Q: What does PET-MAD-S 1.6 (machine-learned potential) give for PdTi3Si4 (space group Pm) (+2% biaxial strain in (001), no Poisson relaxation)?
A: The elastic strain energy is 11.48 meV/atom and the average in-plane stress (tensile positive) is 5.936 GPa.

Task: estimate the PBEsol result for ThSbTe (space group P4/nmm) ((100)-plane biaxial strain: -1%).
Answer: elastic strain energy 1.493 meV/atom and average in-plane stress (tensile positive) -0.907 GPa

Q: What does EAM (force field) give for Mo2Ti (space group Fmmm) (+1.5% biaxial strain in (010), no Poisson relaxation)?
A: The elastic strain energy is 10.10 meV/atom and the average in-plane stress (tensile positive) is 6.416 GPa.

Task: estimate the CHGNet 0.3.0 (machine-learned potential) result for Cd2Zn2LaNaP4 (space group Pm) (+1% uniaxial strain parallel to [010]).
Answer: elastic strain energy 0.298 meV/atom and uniaxial stress (tension positive) 0.482 GPa

Task: estimate the PET-OMAD-S+D3(BJ) (machine-learned potential) result for ZrGe2N4 (space group R3m) (-1.5% uniaxial strain parallel to [0001]).
Answer: elastic strain energy 2.278 meV/atom and uniaxial stress (tension positive) -4.346 GPa

Task: estimate the PBE+D3(BJ) result for BiSbSeTe2 (space group Cm) ((001)-plane biaxial strain: +1%).
Answer: elastic strain energy 1.040 meV/atom and average in-plane stress (tensile positive) 0.537 GPa

Task: estimate the PBEsol result for SnZnCu2SSe3 (space group Cm) ((001)-plane biaxial strain: +1%).
Answer: elastic strain energy 0.900 meV/atom and average in-plane stress (tensile positive) 0.711 GPa

Task: estimate the bond-order (force field) result for sphalerite-type CdSe (-1.5% uniaxial strain parallel to [001]).
Answer: elastic strain energy 0.733 meV/atom and uniaxial stress (tension positive) -0.548 GPa